{"formula": "C_O + H near the interface of amorphous HfO2 on amorphous In3GaZn2O8", "case": "6.4 Å into the amorphous In3GaZn2O8 from interface 2", "xc": "HSE06 hybrid DFT", "remark": "one site in one model; the passivant doesn't stay bonded at the defect; this method missed its lab check", "C-13 A_iso for the atom with the most unpaired spin in the +6 charge state [MHz]": 496.0}
{"formula": "S substituting for C, plus added H, near the SiO2/4H-SiC(11-20) interface", "case": "2.2 Å into the 4H-SiC from interface 1", "xc": "HSE06 hybrid DFT", "remark": "one site in one model; this method missed its lab check", "C-13 A_iso for the atom with the most unpaired spin in the +2 charge state [MHz]": 58.9}
{"formula": "C on O's site with added H near the interface of amorphous HfO2 on amorphous InGaZnO4", "case": "0.9 Å into the amorphous InGaZnO4 from interface 1", "xc": "HSE06 hybrid DFT", "remark": "one site in one model; this method missed its lab check", "C-13 A_iso for the atom with the most unpaired spin in the 0 charge state [MHz]": 67.5}
{"formula": "C_i near the Al2O3/4H-SiC(0001) interface", "case": "4.0 Å into the amorphous Al2O3 from interface 2, the C face, (000-1), of 4H-SiC against Al2O3, bonded to 1 Al + 2 O at charge +2, bonded to 5 Al at charge -4", "xc": "HSE06 hybrid DFT", "remark": "one site in one model; this method missed its lab check", "C-13 A_iso for the atom with the most unpaired spin in the +1 charge state [MHz]": 38.7}
{"formula": "C_O + H near the interface of amorphous Al2O3 on amorphous InGaZnO4", "case": "1.2 Å into the amorphous InGaZnO4 from interface 1", "xc": "HSE06 hybrid DFT", "remark": "one site in one model; this method missed its lab check", "C-13 A_iso for the atom with the most unpaired spin in the +4 charge state [MHz]": 44.8}